Computed values

| Formula | Case | Functional | Remark | Lower limit of log10 of the uptake rate on Cu(111) over that on SiO2 (150 °C) | Lower limit of log10 of the uptake rate on Cu(111) over that on SiO2 (250 °C) | Lower limit of log10 of the uptake rate on Cu(111) over that on SiO2 (350 °C) | Upper limit of log10 of the uptake rate on Cu(111) over that on SiO2 (150 °C) | Upper limit of log10 of the uptake rate on Cu(111) over that on SiO2 (250 °C) | Upper limit of log10 of the uptake rate on Cu(111) over that on SiO2 (350 °C) |
|---|---|---|---|---|---|---|---|---|---|
| bare Cu(111) versus amorphous SiO2 with 4.1 OH per nm² | initial uptake of trichloro(cyclopentadienyl)hafnium after the inhibitor aniline (100 Pa; a full layer wherever it stays), precursor at 10 Pa | transition-state theory on r2SCAN+rVV10 (no better than guessing on published processes) | this method missed its lab check on sticking probabilities; first steps on ideal surfaces, not a film's selectivity; one patch of a glass that a learned potential made; the limits are for a further step that takes 1 s or no time; the slab has a lower form; this approach missed its lab check on selectivity; uptake on Cu(111) is rough; uptake on SiO2 may be too low | -41.3 | -33.2 | -4.8 | -23.8 | -19.0 | 2.8 |